Simulation summary

[TM] MgZnFe₂Pd₁₂ in I4/mmm, tetragonal (remark: doubtful: it includes the strain energy of another functional's geometry): energy of mixing ΔE_mix (reference states: MgFePd₆ and ZnFePd₆, both in space group P4/mmm) = 1.212 meV atom⁻¹